{"formula": "MgY2Zn3", "sg": "P-3m1", "case": "substitutional strontium impurity at the yttrium site (site 3 of 3), on 1 of 12 sublattice sites", "xc": "r²SCAN", "DOS within ~0.4 eV of EF [states/eV per atom]": 0.472}
{"formula": "La2BiS", "sg": "R-3m", "case": "Ba substituting for La, 1 in 14", "xc": "PBEsol", "DOS within ~0.4 eV of EF [states/eV per atom]": 0.454}